First-principles data

compound  system  functional  remark  result
antipolar orthorhombic (Pbca) HfO2 with Ti on 12.5% of the cation sites  clamped to the polar phase's (111) plane at -2% biaxial strain, in its own lowest orientation, one quasi-random Hf28Ti4O64 cell  PBEsol  not checked against measurements  calculated band gap (counting any defect levels) 3.03 eV
otherwise bare Si(001)-2×1  band of the Si-Cl stretch of Cl bonded to Si (one mode per cell) at the reacting site before the step Cl* + H* → HCl(g) (at the two atoms of one dimer (Si-Cl and C-H)), slab model with a cell area of 2.4 nm²  PBEsol  -  harmonic wavenumber 519 cm^-1